With r2SCAN molecular dynamics, we obtain for the recoil ejection of SiBr from the surface of Si(111):H (1 H per top Si) after H → Br exchange at 7.8 sites/nm² (whole SiBr group kicked along the outward surface normal, 3 Si–Si bonds to the surface, group's Si atom 2.23 Å below the topmost atom, 1.15 nm² cell, 0 K) (remark: not checked against measurements) an outward kinetic energy left to the SiBr once it has escaped (estimated after a recoil of 16.16 eV) of 6.07 eV, an outward kinetic energy left to the SiBr once it has escaped (estimated after a recoil of 17.07 eV) of 7.39 eV and an outward kinetic energy left to the SiBr once it has escaped (estimated after a recoil of 21.25 eV) of 13.03 eV.